Calculated properties

The reaction HfCl4 → HfCl3* + Cl* at a full inhibitor layer of 1-hexyne (bound by BuCCH + OH* → C6H9* + H2O; 5.0 per nm²), less one molecule per cell, on a-HfO2 with a surface OH coverage of 6.7 per nm² (supercell area of 1.19 nm²) was studied in r²SCAN+rVV10 (remark: not checked against measurements; one patch of a glass that a learned potential made; the top may be a constrained point on the way into the layer), where its E_TS relative to the separated reactants equals -0.24 eV and its shift of the transition-state energy by the inhibitor, inhibited less uninhibited surface, each at its best site equals 2.03 eV.

The reaction MoCl5 → MoCl4* + Cl* at a full inhibitor layer of pinacolborane (bound by HBpin → BC6H12O2* + ½ H2; 2.7 per nm²) on pristine W(110) (supercell area of 1.48 nm²) was studied in r²SCAN+rVV10 (remark: not checked against measurements; from a constrained structure, not a true saddle; the inhibitors move aside, over an unknown barrier; the top may be a constrained point on the way into the layer), where its E_TS relative to the separated reactants equals -1.15 eV and its shift of the transition-state energy by the inhibitor, inhibited less uninhibited surface, each at its best site equals 5.60 eV.